First-principles data

Ta incorporated on the Si sublattice where Si-terminated CoSi2(111) meets N-terminated WC-type TaN(0001) in a coincidence lattice, solute coverage 1 atom per 0.86 nm², 7:12 coincidence cell, 10.9° rotation, TaN strained -2.2% and -2.2% / PBEsol (remark: not checked against measurements; an idealized interface, with no sites tried inside the TaN; a lower structure may exist; the clean interface may be only metastable) / E_seg at the most stable segregation site, relative to a substitutional site in bulk CoSi2 (negative if bound) -1.63 eV
Cu occupying the Co site at the Σ9 (221)[1-10] symmetric tilt grain boundary of fluorite-type CoSi2, Co substitutional site, 0.6 Å off the boundary plane, 1 solute/1.27 nm² / r2SCAN (remark: not checked against measurements) / impurity segregation energy with respect to a substitutional lattice site in bulk CoSi2 (negative if bound) -0.05 eV